At the r²SCAN with HSE06 band edges level, titanium on the scandium site (Ti$_{Sc}$) in ScF$_3$ (Pm-3m, No. 221) (at the chemical potential limit most favorable to the defect) shows a formation energy with Fermi level in mid gap of -1.20 eV.
At the r²SCAN level, Sm2Co5Ga2 (R-3m) shows an energy above hull of 105 meV/atom.
At the r²SCAN level, FeCuSb$_2$ (P-3m1, No. 164) (remark: With all its spins parallel, the crystal lies 36 meV per spin above this order in r2SCAN, which is far more than in the model. So its spins don't follow the model, and none of these values can be relied on) shows a Curie Weiss temperature of 47 K.
At the r²SCAN level, Sr$_2$Au$_2$In (P4/mbm, No. 127) shows a quadrupole coupling size (Au) of 348 MHz and a highest NQR line (Au) of 178 MHz.
At the r²SCAN with HSE06 band edges level, C on O's site in ε-Bi2O3 (Pccn) (site 8e at 0.13 0.06 0.83, in the growth that favours it most) (remark: further charges may be stable) shows a formation energy with Fermi level at valence band top (charge +2) of 0.27 eV.
At the r²SCAN level, CsCr$_5$Se$_8$ (C2/m, No. 12) shows a spin wave stiffness of 70 meV Å² and an exchange stiffness of 1.3 pJ/m.
At the r²SCAN level, Y$_2$Rh$_3$Au (R-3m, No. 166) shows a field gradient Vzz (Au) of -24.9 ×10²¹ V/m² and a field gradient's asymmetry (Au) of 0.00.
At the r²SCAN+SOC level, FeIr$_3$ (Pmmm, No. 47) shows a magnetic anisotropy constant of 3.42 MJ/m³ and a magnetic anisotropy energy of 1.2 meV per magnetic atom.
At the r²SCAN+rVV10 level, alpha-SnO (P4/nmm, No. 129) shows an electrons part of thermal expansion of -0.7 ppm/K.
According to r²SCAN, orthorhombic CuZrVS4 (Imma) has a universal anisotropy index of 0.22.
At the r²SCAN+SOC level, MnNi$_3$Ge$_2$ (P6$_3$/mmc, No. 194) shows a magnetic anisotropy constant of -0.45 MJ/m³ and a magnetic anisotropy energy of -0.21 meV per magnetic atom.
At the r²SCAN level, the 197Au Mössbauer spectrum of Ta$_2$Nb$_5$Au (I4/mmm, No. 139) shows a quadrupole splitting (Au) of -0.05 mm/s, a field gradient Vzz (Au) of -0.43 ×10²¹ V/m² and a field gradient's asymmetry (Au) of 0.00.
According to r²SCAN with HSE06 band edges, Mn on Sn's site in Bi12SnO20 (I23) (in the growth that favours it most) has a formation energy with Fermi level in mid gap of -0.76 eV.
According to r²SCAN+rVV10, Cs$_3$BaHg$_2$Cl$_9$ (P-3m1, No. 164) has a field gradient Vzz (Hg) of 0.65 ×10²¹ V/m² and a field gradient's asymmetry (Hg) of 0.00.
At the r²SCAN level, Ag$_4$AuGa (Amm2, No. 38) shows a field gradient Vzz (Au) of -4.42 ×10²¹ V/m², a field gradient's asymmetry (Au) of 0.16, a quadrupole coupling size (Au) of 58.5 MHz and a highest NQR line (Au) of 29.4 MHz.
At the r²SCAN+SOC level, NbMnRhGa (F-43m) shows an orbital moments (spins along c, Mn) of 0.016 μB, an orbital moments (spins along c, Rh) of 0.008 μB and an orbital moments (spins along a, Mn) of 0.017 μB.
At the r²SCAN level, GeIrO$_4$ (Cmmm, No. 65) shows a states at Fermi level with spin-orbit coupling of 0.27 per eV per atom.
According to HSE06+SOC, holes in FeTa$_2$S$_6$ (Cm, No. 8) has a Seebeck coefficient at 300 K (doping 1e+18 per cm³) of 637 μV/K, a Seebeck coefficient at 300 K (doping 1e+19 per cm³) of 439 μV/K, a Seebeck coefficient at 300 K (doping 1e+20 per cm³) of 242 μV/K and a Seebeck coefficient at 300 K (doping 1e+21 per cm³) of 66 μV/K.
At the r²SCAN+rVV10 with HSE06 band edges level, Bi$_2$SiO$_5$(100) (Cmc2$_1$)/ZnS(100) (F-43m) (remark: this method missed its lab check) shows a conduction offset (film less substrate) of -1.33 eV.
According to GW (G0W0 from r²SCAN), ordered Cd$_{0.5}$Zn$_{0.5}$O (Pmn2$_1$, No. 31) has a calculated least direct gap of 1.56 eV, a calculated band gap with spin-orbit coupling of 1.54 eV and a calculated least direct gap with spin-orbit coupling of 1.54 eV.
At the r²SCAN+U+rVV10 shifted to the HSE06 gap level, Cs$_2$NiI$_4$ (P4/mmm, No. 123) shows a calculated onset above band gap of 0.36 eV, an onset of direct absorption at 10 per μm of 3.02 eV, a direct absorption at 589 nm of 0.00 per μm and an efficiency of an ideal solar cell 0.5 μm thick by direct absorption of 10.5 %.
According to r²SCAN+SOC, Bi$_3$AsS$_6$ (Cmc2$_1$, No. 36) (remark: The undoped crystal's own electrons and holes change the coefficient by 10 μV/K or more up to 10¹⁸ per cm³ at 900 K, and the second set's often at heavier doping and lower temperature too. Those values hang on the gap, and on giving electrons and holes the same relaxation time. r2SCAN usually makes a gap too narrow. HSE06 gives these bands a gap of 1.39 eV) has a undoped Seebeck coefficient (600 K) of 19 μV/K.
According to r²SCAN+rVV10, Rb$_6$OCl$_3$ (R-3c, No. 167) has a calculated least direct gap of 0.85 eV.
According to HSE, a nitrogen–calcium defect pair (N$_{O}$–Ca$_{Zr}$) in baddeleyite (ZrO$_2$) (remark: Ca_Zr–N_O(+5) may not be converged) has a transition level above valence band (+5/+3) of 0.54 eV and a transition level below conduction band (+5/+3) of 4.75 eV.
At the HSE level, interstitial S in YSbS3 (P21/m) (remark: further charges may be stable) shows a transition level above valence band (0/-2) of 0.57 eV and a transition level below conduction band (0/-2) of 0.82 eV.
At the r²SCAN with HSE06 band edges level, Ni on Zn's site in ZnSb2O4 (P42/mbc) (in the growth that favours it most) shows a formation energy with Fermi level in mid gap of 0.04 eV.
At the HSE06+SOC level, electrons in Na3RhCl6 (P-31c) shows a Seebeck coefficient at 300 K (doping 1e+21 per cm³) of -124 μV/K.
According to r²SCAN+rVV10, AgCoO$_2$(0001) (P6$_3$/mmc) on a BN(0001) (P6$_3$/mmc) substrate has a work of separation of 0.43 J/m².
At the r²SCAN+SOC level, YCoNiGe$_2$ (I-4m2, No. 119) shows a magnetic anisotropy constant of -0.24 MJ/m³ and a magnetic anisotropy energy of -0.12 meV per magnetic atom.
At the HSE06+SOC level, a SiGe (Ge fraction 0.75)/SiSn (Sn fraction 0.125) heterostructure, coherently strained to (001)-oriented Si$_{0.25}$Ge$_{0.75}$ (remark: the electron barrier from the first layer into the second missed its lab check) shows a hole barrier from the first layer into the second of 0.302 eV and a calculated second layer's gap of 0.860 eV.
At the r²SCAN+SOC level, V$_2$Pd$_9$Ag (P4/mmm, No. 123) shows a magnetic anisotropy constant of -0.017 MJ/m³ and a magnetic anisotropy energy of -0.0096 meV per magnetic atom.
At the r²SCAN+rVV10 level, Ba2ZnGa (R3m) shows a quadrupole coupling size (Ga) of 5.64 MHz and a highest NQR line (Ga) of 2.86 MHz.